Task: estimate the r²SCAN result for interstitial H near the interface of Si3N4 on the polar faces of GaN (2.3 Å into the GaN from interface 1, the Ga face, (0001), of GaN against Si3N4, bonded to 1 N at charge +1, bonded to 2 Ga at charge -1) (remark: one site in one model; shallow levels aren't counted).
Answer: energetically favoured charge state with EF at the top of the GaN valence band 1 e and stable charge state at the CBM of GaN -1 e